Simulation summary

- rhombohedral lanthanum gallium oxide (R-3c): DFT (r2SCAN) mean surface energy of the equilibrium shape 1.22 J/m², share of the equilibrium shape on its main form of face 42 %, flatness of the equilibrium shape 1, elongation of the equilibrium shape 1.02, sphericity of the equilibrium shape 0.94, formation energy of a 5 nm particle -2.851 eV per atom
- SrGdSiN3 (Cmce): hybrid DFT (HSE06) calculated band gap 3.06 eV
- Ca3GeO4(O2) (Cmc21): hybrid DFT (HSE06) calculated least direct gap 4.40 eV, calculated band gap with spin-orbit coupling 4.39 eV
- nickel indium lead germanide Ni10In6PbGe10 (Amm2): DFT (PBEsol) formation energy -0.23 eV/atom
- Mg3Zn8SiTe12 (P1): HSEsol formation energy -0.56 eV/atom
- Ba4O(O2)3 (C2/m): DFT (r2SCAN) volume 17.7 Å³/atom
- beryllium gallium selenide BeGa2Se4 (Pmn21), (010) surface plane: r2SCAN+rVV10 surface energy 0.34 J/m2
- Rb2LiAlAs2 (Ibam): r2SCAN+rVV10 bulk modulus 27 GPa
- Ta28O33 (Cmmm): DFT (r2SCAN) density 12.08 g/cm³, energy above competing phases 34 meV/atom, cohesive energy 7.52 eV/atom, states at Fermi level 0.20 per eV per atom
- La-Th-Ru compound LaThRu2 (Pmmn): DFT (r2SCAN) calculated band gap 0.00 eV
- (CO2)(SO2F2) (P-421m), (103) surface plane: r2SCAN+rVV10 surface energy 0.10 J/m2
- CuHf2Ge2Se6 (Pmn21): r2SCAN+D4 density 6.59 g/cm³, energy above competing phases 145 meV/atom, states at Fermi level 0.32 per eV per atom